First-principles data

With rev-vdW-DF2//r2SCAN+rVV10, we obtain for RuO4 adsorbed on SiO2(101) (α-cristobalite, 4.9 single SiOH/nm²) (1.63 nm² cell) (remark: not checked against measurements) a molecular adsorption energy (negative if bound) of -0.33 eV.